Calculated properties

Cu-doped Σ13 (31-40)[0001] symmetric tilt grain boundary in hcp Ru, substituting on the most compressed Ru site, one solute atom per 0.83 nm² by r²SCAN (remark: this method missed its lab check) → energy change on moving the solute from a substitutional site in bulk Ru to the segregation site -0.41 eV